DFT results

* YCoAl (space group Pnma, orthorhombic): r2SCAN elastic shear modulus 46 GPa, elastic modulus (E) 116 GPa